B2GP-PLYP-D3(BJ)//ωB97X-D3(BJ) predicts that the gas-phase dissociative electron attachment e⁻ + NiCl2(py) → NiCl(py) + Cl⁻ (py: pyridine) (remark: not checked against measurements) has a thermochemical threshold energy at 0 K of -0.67 eV. RPBE//rev-vdW-DF2 gives SiF on CoSi₂(110) with mixed Co/Si termination (A = 1.21 nm²) (remark: not checked against measurements) a mean formation energy per adsorbate (0.8 per nm², against HF(g), SiH4(g) and H2(g)) of -1.65 eV, a mean formation energy per adsorbate (2.5 per nm², against HF(g), SiH4(g) and H2(g)) of -1.52 eV, a mean formation energy per adsorbate (4.9 per nm², against HF(g), SiH4(g) and H2(g)) of -1.44 eV, a mean formation energy per adsorbate (7.4 per nm², against HF(g), SiH4(g) and H2(g)) of -1.43 eV, a mean formation energy per adsorbate (9.9 per nm², against HF(g), SiH4(g) and H2(g)) of -1.30 eV and a mean formation energy per adsorbate (10.7 per nm², against HF(g), SiH4(g) and H2(g)) of -1.16 eV. r2SCAN meta-GGA gives a pair of O atoms occupying interstitial sites in tetragonal copper dialuminide (space group I4/mcm) (θ structure, 96-site supercell, solute spacing 4.42 Å, coordination shells sharing no host atom, 4 Al around each O) (remark: leaves out electrons at density maxima between the atoms) a Bader charge of O of -1.83 e. r²SCAN+rVV10 gives a vacancy of S beside a vacancy of S in free-standing monolayer PdS2 (pentagonal) (remark: not checked against measurements) a binding energy (positive if they attract) (between neutral defects) of -0.36 eV.